First-principles data

TlPbTeCl (R3m, No. 160) by r2SCAN -> volume 34.7 Å³/atom
niobium nitride (Nb4N5) (I4/m, No. 87), +1.5% [100] uniaxial strain, lateral dimensions fixed by HSEsol -> mean density of states in a window of roughly ±0.2 eV centred on EF 0.157 states/eV per atom, strain energy per atom 4.535 meV per atom, σ (uniaxial, tension positive) 8.648 GPa
α-AlAsO4, biaxial ε∥ = -0.75%, (0001) plane by HSE06 -> min. optical phonon freq. at Γ (imag. as negative) 46.48 1/cm
SrCaBr2 (R-3m), +1.5% uniaxial strain along [1-100] by HSE06 (remark: without LO-TO splitting) -> highest-frequency Γ mode without LO–TO splitting 147 1/cm
YRu2GaSi (I4mm) by r2SCAN -> ρ_calc 7.506 g/cm3, mean distance to the closest neighbouring atom 2.522 angstrom, lattice constant a 4.263 angstrom, lattice constant c 9.469 angstrom, average distance from the Ga site to its 5 nearest neighbors 2.479 angstrom
potassium cadmium tin telluride (K2Cd2SnTe4) (C2/m, No. 12) by PBE0 -> theoretical minimum direct band gap 2.399 eV
beryllium zinc selenide (BeZnSe2) (R3m, No. 160), +1% axial strain in the [0001] direction by HSE06 -> theoretical VBM–CBM gap 3.33 eV
intermetallic Fe3Al2Pb (P-6m2, No. 187) by PBEsol -> volume 15.8 Å³/atom
Sr2Pd3In (R-3m) by r2SCAN+D3(BJ)-ATM -> mean density of states in a window of roughly ±0.2 eV centred on EF 0.408 states/eV per atom
In5As2Sb3 (Imm2) by rev-vdW-DF2 (remark: doubtful: it includes the strain energy of another functional's geometry) -> heat of formation -0.10 eV per atom
lutetium osmium aluminum boride (LuOs2Al2B) (P4/mmm, No. 123) by PBEsol (remark: doubtful) -> ρ_calc 11.11 g/cm3, mean distance to the closest neighbouring atom 2.317 angstrom, lattice constant c 5.341 angstrom, average distance from the Lu site to its 2 nearest neighbors 2.670 angstrom
Al4CSO3 (Cmc2_1, No. 36) by GW (G₀W₀@r2SCAN) -> theoretical VBM–CBM gap 5.95 eV